DFT results

At the r2SCAN-D4/SMD//B3LYP-D4 level, aqueous-phase Hf–O bond breaking by HCl in the Hf(OH)3-OAl(OH)2(H2O) cluster modelling doped or mixed-composition HfO2 (3 further explicit waters, etchant at 1 mol/L, its parts already together, an alternative to the lowest path found, a path on which the metal first binds the new group) (remark: this method missed its lab check; the metal has fewer neighbors than in many solids, so may react far more easily than its film; the metal may hold too few waters; ωB97M-V's barriers on metals are below measured ones; forms with a further bridge, which can be much lower, were left out) shows an activation free energy at 25 °C (largest rise from the reactants or any earlier minimum) of 53.9 kJ/mol. According to PBE0-D3(BJ)/SMD//B3LYP-D4, H3PO4-mediated Ga–O bond scission in [Ga(OH)3–OSi(OH)3]⁻ (Ga silicate cluster model) in water (3 further explicit waters, etchant at 1 mol/L, a path on which the metal first binds the new group) (remark: this method missed its lab check; the metal has fewer neighbors than in many solids, so may react far more easily than its film; the metal may hold too few waters; ωB97M-V's barriers on metals are below measured ones; forms with a further bridge, which can be much lower, were left out) has an activation free energy at 25 °C (largest rise from the reactants or any earlier minimum) of 38.8 kJ/mol and a lg(k/s⁻¹) per bond from Eyring theory at 25 °C and c(etchant) = 1 mol/L of 6.0. According to ωB97M-V/SMD//B3LYP-D4, the aqueous cleavage of the Ge-Ge bond of GeH2-Ge on an edge of a ten-atom cage cut from germanium and capped with H, as on a (100) face (a cluster model of germanium) by HF (3 further explicit waters, etchant at 1 mol/L, direct path with no adduct) (remark: this method missed its lab check; ωB97M-V's barriers for Ge and SiGe are far above those from measured etch rates) has an activation free energy at 25 °C (largest rise from the reactants or any earlier minimum) of 163.4 kJ/mol, a lg(k/s⁻¹) per bond from Eyring theory at 25 °C and c(etchant) = 1 mol/L of -15.8 and a log k2 (Eyring, per bond, k2 in M⁻¹ s⁻¹, 25 °C, infinite dilution) of -15.8. At the ωB97M-V/SMD//B3LYP-D4 level, the reaction of HF with In(OH)2(H2O)–AsH2 (model compound for InAs) that cleaves the In–As linkage in aqueous solution (6 further explicit waters, etchant at 1 mol/L, a path on which the metal first binds the new group) (remark: this method missed its lab check; the metal has fewer neighbors than in many solids, so may react far more easily than its film; the metal may hold too few waters; ωB97M-V's barriers on metals are below measured ones) shows a Gibbs energy of activation at 25 °C taken as the largest increase from the reactants or any preceding minimum on or off the reaction path of 92.3 kJ/mol and a lg(k/s⁻¹) per bond from Eyring theory at 25 °C and c(etchant) = 1 mol/L of -3.4.